Calculated properties

r²SCAN+rVV10 predicts that the reaction H2O(g) → OH* + H* (dissociative adsorption; OH goes to the Ga atom and H to the As atom) at two bonded surface atoms (bare Ga and bare As) on clean cation-polar (A) GaAs(111)-2×2 surface (surface cell area 1.66 nm²) has a length of the newly formed O-Ga bond in the product of 1.82 angstrom and a length of the newly formed H-As bond in the product of 1.51 angstrom.